First-principles data

Task: estimate the PBEsol result for YCuSe2 (C2/m).
Answer: electron band mass 0.69 m_0

Q: What does TPSS give for CdZnGeSe4 (#82)?
A: The calculated Eg^dir is 1.096 eV.

Q: What does r²SCAN+rVV10 give for vanadium molybdenum tantalum selenide (VMo2TaSe8) (#156) (uniaxial ε_[11-20] = +1.5%, ε⊥ = 0)?
A: The total magnetic moment per atom is 0.14 μB per atom.

Q: What does r2SCAN give for Co2Cu2Ni (P-1) (P-1 order with 50% unlike pairs)?
A: The atomic volume is 11.1 Å^3/atom.